ferroelectric Pca21-phase Hf0.5Zr0.5O2 with uncompensated V_O (3.12% of O sites), no applied stress, random alloy modelled by one Hf16Zr16O62 SQS, single-domain, axis convention: 1 the longest axis, 3 parallel to P on the fluorite-referenced branch / LDA (remark: not checked against measurements) / stiffness tensor element c44: 91 GPa / stiffness tensor element c55: 98 GPa / stiffness tensor element c66: 137 GPa
TiN (100), bare, reaction Mo(NMe2)4 → C8H23MoN4* + H* (by C-H scission, on the surface's metal atoms; Mo(NMe2)4 = tetrakis(dimethylamido)molybdenum) at a full inhibitor layer of aniline (bound by aniline → C6H6N* + ½ H2; 4.5 per nm²), 1.78 nm² supercell, gas pressure 10 Pa / transition-state theory on r2SCAN+rVV10 (remark: not checked against measurements; from a constrained structure, not a true saddle; its electronic state is in doubt; the inhibitors move aside, over an unknown barrier; with estimated vibrations) / log10(A / s⁻¹) for the reaction from the adsorbed state at 250 °C: 8.0 / log k (base 10, k in s⁻¹) for the surface reaction from the adsorbed state at 250 °C: -32.5
low-cristobalite SiO2 (101) facet terminated by single silanols at 4.9/nm², O atom (in C4H9AlO; bonded to C and Al; accepting an H bond from O) of the adsorbed product of the step O-AlMe(OiPr)* + H → O-AlMe(OCMe2)* + H2 (earlier: AlMe2(OiPr) monomer binds at O-H and loses Me as CH4), adsorbed at a surface density of 0.61 × 10¹⁴ per cm² / r2SCAN ΔSCF on r2SCAN+rVV10 geometries (remark: not checked against measurements; the product may have lower forms) / O 1s binding energy shift relative to O bonded to C and Al in gas-phase AlMe2(OiPr): 0.27 eV / initial-state part of the O 1s shift (relative to O bonded to C and Al in gaseous AlMe2(OiPr)): 0.88 eV / final-state (screening) part of the O 1s shift (relative to O bonded to C and Al in gaseous AlMe2(OiPr)): -0.61 eV
reaction ScCpCl* → Sc(Cp)* + Cl* on Sc/Si-terminated ScSi(010) (axes c < a < b) / rev-vdW-DF2 (remark: this method missed its lab check; the program warned about an electronic state) / transition-state energy relative to the adsorbed reactant: 0.86 eV
Sn_S substitutional impurity in free-standing monolayer SnS with a puckered honeycomb lattice / HSE06 (remark: such sites, shapes and spins missed their lab check) / total spin magnetisation (q = +2): 0.0 Bohr magnetons / total spin magnetisation (q = +1): 1 Bohr magnetons / total spin magnetisation (q = 0): 0.0 Bohr magnetons / total spin magnetisation (q = -1): 1 Bohr magnetons / total spin magnetisation (q = -2): 0.0 Bohr magnetons
bixbyite In2O3, point defect S_O, spin magnetic moments of 1 and 0 μB in charge states +1 and 0, respectively / r2SCAN (remark: one charge is never the lowest (negative U); this method missed its lab check) / (+1/0) donor level above the valence band: 0.44 eV / (+1/0) donor level below the conduction band: 1.23 eV
bare (0001)-oriented ruthenium surface, Cl atom (in ClTi; bonded to Ti) of the adsorbed product of the step TiCl2* → TiCl* + Cl* (earlier: TiCl4 dissociates at its bond to Cl, then the fragment gives Cl to the face), adsorbed at a surface density of 0.99 × 10¹⁴ per cm² / RPBE ΔSCF on r2SCAN+rVV10 geometries (remark: not checked against measurements; the product may have lower forms; a charge-transfer final state, so the main line may lie higher) / Cl 2p3/2 binding energy shift relative to Cl bonded to Ti in gas-phase TiCl4 (work function of the adsorbate-free surface added): -3.07 eV
W(100) slab with a single In-for-W substitution at 4.6 Å depth / rev-vdW-DF2 / In height above the topmost atoms of the clean surface: -4.63 Å / In offset from the lattice site: 0.02 Å / distance between In and the closest W atom: 2.80 Å / q_Bader(In): 0.06 e / largest atomic displacement in the host lattice: 0.08 Å